DFT results

Crystal  Case  Theory  Remark  Transport cross-section σtr at E = 100 eV [Å²]  Transport cross-section σtr at E = 300 eV [Å²]  Transport cross-section σtr at E = 1000 eV [Å²]  Transport cross-section σtr at E = 3000 eV [Å²]
two-atom system of uncharged Sc and Cs in free space  CM-frame energies, classical scattering off the repulsive wall of the lowest electronic state found  scalar-relativistic CCSD(T)  not checked against measurements  5.14  3.02  1.50  0.755
two-atom system of uncharged In and La in free space  CM-frame energies, classical scattering off the repulsive wall of the lowest electronic state found  scalar-relativistic CCSD(T)  not checked against measurements  5.91  3.69  2.10  1.12